Computed values

formula & system & method & remark & integrated IR absorption intensity per cell, polarised along the surface normal [km/mol] \\
\hline
Q³ α-cristobalite SiO2(101) surface (4.9 SiOH nm⁻²) & band of the antisymmetric La-O stretch of OH bonded to La (one mode per cell) at the reacting site before the step La-O-H* + Hf(NMe2)4 → La-O-Hf(NMe2)3* + HNMe2 (earlier: LaCp3 binds at O-H and loses Cp as CpH, then H2O replaces the grafted group's Cp with OH, releasing CpH (twice)), 1.6 nm² surface cell & r2SCAN+rVV10 & not checked against measurements; other bonds also changed, which the equation doesn't show; less sure, as it couples to atoms that were held & 3.5 \\